First-principles data

Q: What does r²SCAN give for the point defect Liᵢ in zinc blende InAs (charge +1) (remark: the host's gap nearly or wholly closes in this functional)?
A: The isotropic on-site force constant of Li is 2.2 eV/Å².

Task: estimate the r²SCAN result for the point defect Li_Al in zinc blende AlAs (charge -2).
Answer: isotropic on-site force constant of Li 4.2 eV/Å²

Q: What does r²SCAN give for the point defect Li_Ge in alpha-Ge (charge -3, Li relaxed off the site, like an interstitial beside a vacancy) (remark: rough, as its electronic state depends on the k-points; rough, as an atom is too loosely held to be harmonic; sensitive to a small gap between the defect's levels)?
A: The smallest eigenvalue of the on-site force-constant matrix of Li is 2.3 eV/Å², the on-site IFC of Li (intermediate axis) is 3.7 eV/Å² and the on-site force constant of Li along the stiffest direction is 3.8 eV/Å².